Simulation summary

## rhombohedral AuBaMg2 (space group No. 160), cadmium substitutional on gold (Cd(Au)), 1/8 substitution
r²SCAN results
remark: doubtful
substitution energy: 1.2 eV

## TiAl3 (space group I4/mmm), Mg substituting for Ti (site 1 of 2), 12.5% Mg
mBEEF results
density of states within about 0.4 eV of the Fermi level: 0.371 states/eV per atom

## monoclinic CdMg2O3 (space group No. 9), neutral hydrogen interstitial defect (H(i)), 36-atom host supercell
r²SCAN results
theoretical widest gap near the Fermi level: 2.068 eV
theoretical gap between filled and empty levels: 0.000 eV

## LaYPd2In4 (space group Amm2), (010) surface, 9.1 Å film
HSE results
remark: doubtful: it includes the strain energy of another functional's geometry
surface energy: 1.1 J/m2

## rhombohedral Cd4MgSe2Te3 (space group No. 160)
r²SCAN results
hole mass (harmonic mean over directions): 0.312 m_e

## Ba4SO3 (space group P-43m)
AM05 results
bulk modulus: 47 GPa

## orthorhombic Ba2Pt3 (space group No. 64), (110)-oriented surface, d_slab = 9.7 Å
r2SCAN+D3(BJ) results
density of states within about 0.2 eV of the Fermi level: 0.375 states/eV per atom

## monoclinic Bi2In3Sr2 (space group No. 12), (110)-oriented surface, d_slab = 4.7 Å
HSE results
theoretical band gap: 0.0 eV